Calculated properties

r2SCAN gives Ag4 Al1 Mg1 (Amm2) an elastic constant C11 of 115 GPa, an elastic constant C12 of 90.7 GPa, an elastic constant C13 of 79.1 GPa, an elastic constant C22 of 98.4 GPa, an elastic constant C23 of 89.1 GPa and an elastic constant C33 of 114 GPa.